With PBEsol ΔSCF on r2SCAN+rVV10 geometries, we obtain for a C atom (in CO; bonded to O, and to Ni of the surface) of reacted Mo(CO)6 (split into C5MoO5 (on Ni and Si) and CO (on Ni)) on bare, unpassivated NiSi(010) (space group No. 62, Pnma setting, b shortest) (adsorbed at a surface density of 0.89 × 10¹⁴ per cm²) (remark: its lab check passed, but had no case like this; the thin slab distorts; the surface is metastable, as it has a lower form; other products may be lower) an E<sub>B</sub>(C 1s) (E<sub>F</sub> = 0, calibrated to one experimental line) of 286.33 eV.
Calculations on N on O's site in amorphous In-Zn oxide (In:Zn = 1:1) (at an O site originally bonded to Zn at 1.96 Å, In at 2.02 Å, In at 2.14 Å) with DD-PBE0 (remark: a learned potential made the glass; not checked against measurements, and a related check on crystals missed; a single hole may be bound too weakly; one site in one model) yield a (+/0) defect level below the bottom of the conduction band of 0.79 eV, a (0/-) defect level below the bottom of the conduction band of 0.42 eV, a (+/0) defect level above the top of the valence band of 1.97 eV and a (0/-) defect level above the top of the valence band of 2.34 eV.
Calculations on Pd in place of one Al atom 4.2 Å below the Al/Ni-terminated NiAl(110) surface with BEEF-vdW on rescaled rev-vdW-DF2 geometries (remark: the same calculation in rev-vdW-DF2 missed its lab check on pure metals) yield a ΔE<sub>sub</sub> (Pd from Pd(s), Al to Al(s)) of 0.87 eV.
Calculations on gaseous CuCp (name: (cyclopentadienyl)copper) with ωB97M-V//ωB97X-D3(BJ) yield a C 2p weight in the hole orbital created by vertical ionization of 79 %, a Cu 3d weight in the hole orbital created by vertical ionization of 19 % and an RMS radius of the orbital vacated by vertical ionization of 1.8 angstrom.
With rev-vdW-DF2, we obtain for the reaction SiI* → I* + Si* on Si-terminated Mo3Si(110) (remark: this method missed its lab check; the saddle has no imaginary mode on a rigid slab; the saddle is mainly another motion than the bond's breaking) a transition-state energy relative to the adsorbed reactant of 0.15 eV.
With HSE06 on r2SCAN+rVV10 geometries, we obtain for a free-standing (100) film of 7 cation layers cut from tetragonal (P42/nmc) HfO2 (indexed on a 3.6 × 3.6 × 5.2 Å cell, bare) (remark: not checked against measurements; the k-mesh can miss a band edge) a bulk-referenced electron affinity (average of the two surfaces) of 0.59 eV.
With DD-PBE0, we obtain for a defect of charge +2 consisting of holes self-trapped as a peroxide in an amorphous oxide of indium, gallium and zinc in the atomic ratio 3:1:2 (mean across valence-band-edge sites, ε<sub>F</sub> at the CBM, defect-free film as reference) (remark: a learned potential made the glass; not checked against measurements, and a related check on crystals missed) an E<sub>form</sub>, charge state +2 of 3.20 eV.
Calculations on O monovacancy in a free-standing BiOCl monolayer with HSE06 hybrid DFT (remark: one charge is never the lowest in HSE06 (negative U); such values missed their lab check) yield a (0/-) defect level above the top of the valence band of 3.78 eV, a (0/-) defect level below the bottom of the conduction band of -0.01 eV, a charge-state transition energy E(0/-1) on the absolute vacuum scale of -4.40 eV, a (-/2-) defect level above the top of the valence band of 3.33 eV, a (-/2-) defect level below the bottom of the conduction band of 0.44 eV and a charge-state transition energy E(-1/-2) on the absolute vacuum scale of -4.85 eV.
With HSE06 on r2SCAN geometries, we obtain for Ga-site Zn in the core of the 90° Ga-core Shockley partial in GaAs (F-43m) (Burgers vector 1/6⟨112⟩, line along ⟨110⟩, glide plane (111), core structure: glide set, with the double-period reconstruction, one defect per 16.0 Å of line) (remark: not checked against measurements; includes the potential of a charged line, which depends on the cell) a +1/-1 charge-state transition energy at the dislocation core, referenced to the bulk valence band edge of 0.83 eV.
With CCSD(T)//ωB97X-D3(BJ), we obtain for e + HCHO → H + HCO+ + 2e (dissociative ionization, gas phase) (remark: not checked against measurements) a reaction threshold energy from thermochemistry at 0 K of 11.85 eV.
Calculations on H<sub>3</sub>PO<sub>4</sub>-mediated Si–O bond scission in the SiO<sub>2</sub> model cluster SiF<sub>3</sub>-OSi(OH)<sub>3</sub> in water (with 3 extra explicit water molecules and 1 M etchant, via an associative route) with LC-ωPBE-D3(BJ)/SMD//B3LYP-D4 (remark: this method missed its lab check; the change with temperature is unreliable) yield a log10(k<sub>Eyring</sub>/s⁻¹) per bond at 80 °C with 1 mol/L etchant of 4.7 and a log10(k<sub>Eyring</sub>/s⁻¹) per bond at 160 °C with 1 mol/L etchant of 3.9.
With CCSD(T)//ωB97X-D3(BJ), we obtain for gaseous PEt3 (name: triethylphosphine) (remark: not checked against measurements) a first adiabatic ionization energy of 7.58 eV.
With r2SCAN meta-GGA, we obtain for wz-Al<sub>0.83</sub>Sc<sub>0.17</sub>N with a cation-site Y concentration of 16.7% (zero stress, one Al<sub>32</sub>Sc<sub>8</sub>Y<sub>8</sub>N<sub>48</sub> special quasirandom structure (SQS), single-domain) (remark: not checked against measurements) an e<sub>33</sub> of 2.17 C/m2, an e<sub>31</sub> of -0.70 C/m2, an e<sub>15</sub> of -0.33 C/m2 and a piezoelectric stress constant e<sub>31</sub>,f of a clamped thin film of -1.89 C/m2.
Calculations on a surface Ti atom (bonded to 5 N, and to Pt of the adsorbate; 0.2 Å above the adsorbate-free surface's top heavy atom) beside intact adsorbed Pt(MeCp)Me3 on bare TiN(100) (coverage 0.86 per nm²) with r2SCAN ΔSCF on r2SCAN+rVV10 geometries (remark: its lab check passed, but had no case like this; partly dissociated, with a bond stretched by over 18%) yield a binding energy offset of the titanium 2p3/2 photoemission peak from the substrate's own peak of 0.72 eV, an initial-state component of the Ti 2p3/2 binding energy shift with respect to the substrate line of 0.61 eV and a Ti 2p3/2 core-level shift from the substrate line (final-state part only) of 0.11 eV.
With r2SCAN+rVV10, we obtain for a single Pt atom adsorbed on Pd(111) (remark: this method missed its lab check on metal adatoms; the slab's magnetism may be an artefact) an E<sub>b</sub> of the adatom relative to the free atom (negative = bound) of -4.405 eV.
With r2SCAN+rVV10//rev-vdW-DF2, we obtain for MoH2Cp2 adsorbed on Si-terminated tetragonal MoSi2(112) precovered with 15.7 Si per nm² (cell cross-section 1.65 nm^2) (remark: the same calculation in rev-vdW-DF2 missed its lab check on clean surfaces; the surface itself rearranges; the layer rearranges into a lower form than its reference; an adsorbed state may be short-lived; the search may have missed a lower arrangement of the layer; the layer is metastable) a binding energy to the surface (negative if bound) of -2.05 eV.
With LAK + Boltzmann transport with a constant mean free path, we obtain for Li2MgTl (Fm-3m) (r2SCAN structure) (remark: not checked against measurements) a three-axis-averaged transverse orbital Δρ/ρ(0) at Bℓ = 100 T nm (ℓ the mean free path) of 0.67 %, a three-axis-averaged transverse orbital Δρ/ρ(0) at Bℓ = 1000 T nm (ℓ the mean free path) of 28 %, an ordinary (orbital) longitudinal magnetoresistance averaged over three axes at a field–mean-free-path product of 100 T nm of 0.41 % and an ordinary (orbital) longitudinal magnetoresistance averaged over three axes at a field–mean-free-path product of 1000 T nm of 15 %.
Calculations on the etch step *CuI + *I → CuI2(g) (the Cu is an adatom, and takes I from the terrace) on I-covered Cu(100) (3.9 I atoms per nm² on the terrace) (1.01 nm^2 surface supercell) with RPBE//r2SCAN+rVV10 (remark: not checked against measurements; the open-shell product is less sure) yield an overall activation energy with desorption included, taken as the largest climb from any state to a later one of 1.59 eV.
Calculations on the conversion of adsorbed TiF<sub>4</sub> and adsorbed AlH<sub>3</sub> into adsorbed AlH<sub>3</sub>F and adsorbed TiF<sub>3</sub> on Al-terminated Al<sub>3</sub>Ti(110) with rev-vdW-DF2 (remark: this method missed its lab check) yield a barrier height from the separately adsorbed reactants of 1.03 eV.
Calculations on a Zn atom (bonded to 4 O; 2.68 Å from the defect) at interstitial H (charge -1; as a hydroxyl; nearest metals Ga at 2.5 Å, Ga at 2.6 Å, Zn at 2.7 Å, Zn at 2.7 Å and Zn at 3.0 Å) in amorphous In-Ga-Zn oxide (In:Ga:Zn = 2:1:2) with r2SCAN meta-GGA (remark: not checked against measurements; a learned potential made the glass; it may ionize in a larger cell; metals trap two of the electrons, and in HSE06 such forms are almost never as stable as charge +1; includes a lasting rearrangement of the glass; without the cell's charged background, about 0.2 eV higher per unit of positive charge; with the core hole its sign may differ) yield an initial-state Zn 1s core-level binding energy shift relative to the Zn average in the defect-free film of 0.16 eV and a Zn 1s binding energy shift in the initial-state approximation, relative to the same atom without the defect of 0.12 eV.
With LAK on r2SCAN geometries, we obtain for a Zn atom (neighbours O at 1.90, 1.93 and 2.00 Å; nearest metal Zn at 2.62 Å; 1.88 Å from the defect) at an O vacancy holding one H (charge 0; as H on metal; the missing O was bonded to 4 Zn; nearest metals Zn at 1.9 Å, Zn at 1.9 Å, Zn at 1.9 Å, Zn at 2.7 Å and Zn at 2.9 Å) in gallium zinc oxide (amorphous, 1 Ga per 5 Zn) (remark: a learned potential made the glass; it may ionize in a larger cell; this form is never the stable one in HSE06) a s-like net spin within the atom's PAW radius of 0.051 electrons, a n<sub>p</sub>↑ − n<sub>p</sub>↓ within the atomic PAW sphere of 0.054 electrons and an on-site d spin population (PAW sphere) of 0.012 electrons.
Calculations on the metal atom (of those within 4 Å) whose 1s level changes most at interstitial H (charge +1) in amorphous InGaZnO4 of low density (5.53 g/cm³) with r2SCAN ΔSCF (remark: not checked against measurements; a learned potential made the glass; without the cell's charged background, about 0.2 eV higher per unit of positive charge; some sites include a lasting rearrangement of the glass) yield a site-averaged In 3d CLS in 5-fold oxygen coordination (7 sites, site BE minus mean In BE in the defect-free film) of 0.38 eV and a site-averaged In 3d CLS in 6-fold oxygen coordination (4 sites, site BE minus mean In BE in the defect-free film) of -0.04 eV.
Calculations on Mn migration by the vacancy mechanism in TiC (Fm-3m) (on C's site, paired with a vacancy of C) with PBEsol on r2SCAN geometries (remark: the same calculation in r2SCAN missed its lab check; a lower path may be missing) yield an E<sub>a</sub> for diffusion at constant c<sub>v</sub> of 1.22 eV.
Calculations on an O atom (neighbours In at 2.06 Å (which has 6 O), In at 2.08 Å (6 O), In at 2.11 Å (6 O)) in a-InGaZnO (In:Ga:Zn = 4:1:1) (pristine, quenched model 3, 1 eV broadening, energies calibrated against the measured ZnO peak) with LAK with a full core hole on r2SCAN geometries (remark: such values missed their lab check; a learned potential made the glass) yield an onset energy of the oxygen K-edge NEXAFS spectrum at the 0.25 Mb level of 531.25 eV, an O K-edge XAS intensity-weighted average energy (IWAE, 528–548 eV) of 538.27 eV, an O K-edge NEXAFS peak position (1st of 2) of 532.9 eV and an E<sub>peak</sub> (O K-edge XAS, 2nd of 2 peaks) of 539.0 eV.
Calculations on polar orthorhombic (Pca21) ZrO2 with Ba on 3.12% of the cation sites and compensating vacancies on 1.56% of the O sites ((001) film at -3% biaxial strain, one quasi-random Zr31BaO63 cell) with r2SCAN+rVV10 yield a mean q<sub>B</sub>(Ba) of 1.52 e, a mean q<sub>B</sub>(Zr) of 2.68 e and a mean q<sub>B</sub>(O) of -1.34 e.
Calculations on brittle cleavage along a (111) sheet of Pb solutes occupying Al lattice sites in Al (Fm-3m) (Γ_Pb = 3.63 nm⁻² (1 per 4 primitive 2D cells), cell charge q = 0, cleaved between atomic planes spaced by 2.30 Å) with RPBE on rescaled r2SCAN geometries (remark: not checked against measurements) yield a W<sub>sep</sub>(with Pb) − W<sub>sep</sub>(pure) per Pb atom for rigid cleavage of -0.89 eV, a peak cohesive stress in unrelaxed cleavage, approximated by the stress at r2SCAN's peak-stress opening of 7.07 GPa and a peak traction change Δσ<sub>max</sub>/σ<sub>max</sub>,0 relative to the pure crystal (estimated at the r²SCAN peak opening) of -34.6 %.
With r2SCAN+rVV10, we obtain for benzotriazole adsorbed on α-quartz SiO2(0001) with 9.7 geminal silanols per nm² (non-dissociative adsorption, θ = 0.70 nm⁻²) (remark: this method missed its lab check) a ΔE<sub>ads</sub> (negative means binding) of -0.83 eV.
Calculations on SnO<sub>2</sub> (P42/mnm) doped on the Sn site at an atomic ratio Ti/(Ti+Sn) of 6.25% (1.7×10²¹ cm⁻³) (periodic neutral impurities, r2SCAN lattice of the undoped host, spin-orbit coupling neglected) with LAK on r2SCAN geometries (remark: not checked against measurements) yield a mean energy of the lowest Ti d level in the conduction band (above the valence band edge) of 3.07 eV, a bottom of the lowest Ti d level in the conduction band (above the valence band edge) of 3.01 eV, a top of the lowest Ti d level in the conduction band (above the valence band edge) of 3.10 eV, a filling of the lowest Ti d level in the conduction band of 0.0 % and a share on Ti of the lowest Ti d level in the conduction band of 83 %.
With ωB97M-V/SMD//B3LYP-D4 with no outer waters, we obtain for the aqueous half-reaction [VO2F2]⁻ + H2O + H⁺ + e⁻ ⇌ [VOF2(OH)(H2O)]⁻ (remark: this method missed its lab check; the method's mean absolute error on like measurements is 0.49 V) a standard reduction potential on the SHE scale of 0.64 V.
Calculations on the gas-phase oxidative addition RhCp(CO) + CH3OH → RhH(CH3O)Cp(CO) with transition-state theory with Eckart tunneling on ωB97M-V//ωB97X-D3(BJ) (remark: this method missed its lab check on rates; may be far slower at low pressure) yield a log₁₀ reaction probability per collision (100 °C, high-pressure limit) of -7.5, a log₁₀ reaction probability per collision (200 °C, high-pressure limit) of -7.1, a log₁₀ reaction probability per collision (300 °C, high-pressure limit) of -6.9 and a log₁₀ reaction probability per collision (400 °C, high-pressure limit) of -6.7.
Calculations on HfO<sub>2</sub> (Pca2₁) doped with Ce at 9.38% of the cation sublattice (cell relaxed to zero stress, single Hf<sub>29</sub>Ce<sub>3</sub>O<sub>64</sub> SQS, all units switched together through Pbcm, oxygen penetrating the cation planes) with r2SCAN meta-GGA (remark: the same calculation in r2SCAN+rVV10 missed its lab check; real films switch at far lower fields) yield a homogeneous-switching coercive field from the path's steepest slope, forward of 17.7 MV/cm and an intrinsic coercive field from the maximum slope of the switching path, backward of 17.7 MV/cm.
Calculations on melonite (NiTe<sub>2</sub>) (r2SCAN-optimized geometry) with PBEsol + Boltzmann transport with a constant mean free path (remark: not checked against measurements; without dispersion, so weakly bound layers or chains may lie too far apart) yield a three-axis-averaged transverse orbital Δρ/ρ(0) at Bℓ = 100 T nm (ℓ the mean free path) of 1.9 %, a three-axis-averaged transverse orbital Δρ/ρ(0) at Bℓ = 1000 T nm (ℓ the mean free path) of 51 %, an ordinary (orbital) longitudinal magnetoresistance averaged over three axes at a field–mean-free-path product of 100 T nm of 1.1 % and an ordinary (orbital) longitudinal magnetoresistance averaged over three axes at a field–mean-free-path product of 1000 T nm of 28 %.